r²SCAN+U and HSE06 run on rhodonite (MnSiO3) (P-1) finished: strongest infrared line wavenumber = 915 cm^-1, integrated intensity of the strongest infrared absorption band = 357 km/mol, total IR intensity = 3490 km/mol, highest infrared-active longitudinal optical mode frequency = 1152 cm^-1
DFT (r2SCAN) run on Sr4GeN4 (C2/c) finished: strongest infrared line wavenumber = 403 cm^-1, integrated intensity of the strongest infrared absorption band = 1410 km/mol, total IR intensity = 8570 km/mol, highest infrared-active longitudinal optical mode frequency = 655 cm^-1
DFT (r2SCAN) run on AlCu2InS3Se (P1, No. 1) finished: strongest infrared line wavenumber = 422 cm^-1, integrated intensity of the strongest infrared absorption band = 465 km/mol, total IR intensity = 2112 km/mol, highest infrared-active longitudinal optical mode frequency = 447 cm^-1
DFT (r2SCAN) run on LiScGeO4 (Pnma) finished: strongest infrared line wavenumber = 352 cm^-1, integrated intensity of the strongest infrared absorption band = 839 km/mol, total IR intensity = 5354 km/mol, highest infrared-active longitudinal optical mode frequency = 868 cm^-1